Simulation summary

## MgBrI, sheet
DFT (PBEsol) results
electron affinity: 2.66 eV

## Bi3SbSeTe5 [Cm], sheet, 2 layers
HSE06 hybrid DFT results
remark: doubtful
electron affinity: 4.28 eV

## 2H-Si0.5Ge0.5(10-10) slab, 16.9 Å film, hydrogen-capped
r2SCAN meta-GGA results
electron affinity: 3.55 eV

## PdPtBr2Cl2, two-dimensional (2D) nanosheet
HSE06 hybrid DFT results
electron affinity: 4.49 eV

## In2GaAs3(11-20) slab [P3m1], 4.2 Å film
r2SCAN meta-GGA results
electron affinity: 3.54 eV

## w-BN(10-10) slab [P63mc], 6.6 Å film
RPBE results
electron affinity: 1.14 eV
expt.: BN (cubic, F-43m): electron affinity -0.3 eV

## Sb2Te3 [R-3m], two-dimensional (2D) nanosheet, 2 layers
PBEsol+D3(BJ) results
electron affinity: 4.12 eV

## ordered In0.4Ga0.6P(11-20) slab [R3m], 4.0 Å film
DFT (PBEsol) results
electron affinity: 3.78 eV